Calculated properties

gas-phase reaction CH3NHCH2CH2N(CH3)CH3 → CH3N(CH3)CH2CH2NCH2 + H2 | RPBE//PBE0-D3(BJ) (remark: the same calculation in ωB97M-V missed its lab check on main-group barriers) | activation enthalpy at 298 K (one step): 262.6 kJ/mol
unsaturated Si bond (backing atoms Ge, Ge, O) in the vicinity of the boundary between HfO₂/SiO₂ and Si₀.₇₅Ge₀.₂₅(001) constrained to the Si in-plane lattice parameter, 0.4 Å into the Si0.75Ge0.25 from interface 4, the lower (001) face of Si0.75Ge0.25 against SiO2, total charge 0, reaction: Si-H + H2O → Si-OH + H2 | HISS (remark: one path at one site in one model; the molecule starts bonded to another atom; more than one step, with one saddle converged; not checked against measurements) | forward barrier: 2.62 eV
clean Si(001)-2×1, with its top layer of P, neutral Sn atom on Si's site, 2.36 nm² cell | r2SCAN+rVV10 (remark: includes a rearrangement of the surface) | change in the cell's outward dipole (with Sn in the third atomic layer (under a dimer row), from the slab with Sn in the ninth atomic layer): 0.00 e Å
beta-Si₃N₄, interstitial hydrogen atom neighboring carbon at the nitrogen position, in its lowest form at each charge | DD-r2SCAN (remark: the pair may not be bound; not checked against measurements) | lowest principal value of the elastic dipole (positive if it expands the crystal) (charge -2, Fermi level at the valence band top): 7.3 eV | middle principal value of the elastic dipole (positive if it expands the crystal) (charge -2, Fermi level at the valence band top): 11.5 eV | highest principal value of the elastic dipole (positive if it expands the crystal) (charge -2, Fermi level at the valence band top): 20.4 eV
amorphous In-Ga-Zn oxide (In:Ga:Zn = 1:1:4), Zn atom (bonded to 4 O; 3.37 Å from the defect) at interstitial H (charge -1; as H on metal; nearest metals Zn at 1.7 Å, Zn at 1.7 Å, In at 2.8 Å, Ga at 3.0 Å and Zn at 3.4 Å) | DFT (r2SCAN) (remark: such values missed their lab check; a learned potential made the glass; usually not the lowest form at this charge; the sign means little, as η is near 1) | quadrupole coupling C_Q of ⁶⁷Zn: 14.5 MHz | field-gradient asymmetry η: 0.90
CH₃* on Mo(110) at a CH₃ precoverage of 7.1 nm⁻², 1.12 nm² cell | rev-vdW-DF2 (remark: this method missed its lab check on clean surfaces) | adsorption energy (negative if bound): -1.90 eV | change in adsorption energy from the clean surface (positive if weaker): 0.78 eV
elementary step CH₃C(CH₂)C(CH₂)CH₂* + O* → CH₃C(CH)C(CH₂)CH₂* + OH* on Ru(101̄5) | harmonic transition-state theory on r2SCAN+rVV10//rev-vdW-DF2 (remark: the same calculation in rev-vdW-DF2 missed its lab check on barriers) | log10 of the forward rate constant in s⁻¹ (200 °C, per site at unit coverages): -6.0 | log10 of the forward rate constant in s⁻¹ (300 °C, per site at unit coverages): -2.7 | log10 of the forward rate constant in s⁻¹ (400 °C, per site at unit coverages): -0.3 | log10 of the backward rate constant in s⁻¹ (300 °C, per site at unit coverages): -0.8
gaseous SnMe3Ph⁻, doublet, anion of: trimethyl(phenyl)tin | ωB97X-D3(BJ) (remark: the ion is at best metastable) | highest Hirshfeld spin population on one methyl ligand: 0.24 | Hirshfeld spin population on the phenyl ligand: 0.03